DFT results

At the GGA-PBEsol level, the (11-20) surface plane of In₂Ga₂N₃As [No. 156] (7.1 Å slab) shows a surface energy of 0.76 J/m².
According to GGA-PBEsol, the (111) surface of L12 YPd3 [Pm-3m] (11.7 Å film) has a surface energy of 1.60 J/m².
According to OFR2, the (110) surface plane of BeGeN₂ [No. 122] (7.4 Å slab) (remark: doubtful: it includes the strain energy of another functional's geometry) has a surface energy of 2.32 J/m².
At the LDA level, the (11-20) surface plane of InAl₄N₂P₃ [No. 160] (7.3 Å slab) (remark: doubtful: it includes the strain energy of another functional's geometry) shows a surface energy of 0.81 J/m².
According to HSE, the (001) surface of IrCo [I41/amd] (5.6 Å film) (remark: doubtful: it includes the strain energy of another functional's geometry) has a surface energy of 2.29 J/m².
At the GGA-PBEsol level, the (001) surface of Sr2VN3 [C2/c] (12.2 Å film) shows a surface energy of 0.99 J/m².
At the TM level, the (100) surface plane of Fr₂NbSeBr₅ [No. 107] (15.1 Å slab) (remark: doubtful: it includes the strain energy of another functional's geometry) shows a surface energy of 0.12 J/m².
At the GGA-PBEsol level, the (110) surface plane of BaSrPt [No. 216] (15.8 Å slab) shows a surface energy of 0.50 J/m².
According to WC, the (010) surface plane of Ag₃Cd₂BiO₆ [No. 12] (5.1 Å slab) has a surface energy of 0.66 J/m².
At the GGA-PBEsol level, the (100) surface of CaAg2Ga2 [P4/nmm] (4.3 Å film) shows a surface energy of 0.95 J/m².
According to GGA-PBEsol, the (100) surface plane of Rb₃Cd₂Cl₇ [No. 139] (7.8 Å slab) has a surface energy of 0.17 J/m².
At the r²SCAN level, the (11-20) surface plane of KOsF₆ (potassium hexafluoroosmate(V)) [No. 148] (3.8 Å slab) shows a surface energy of 0.13 J/m².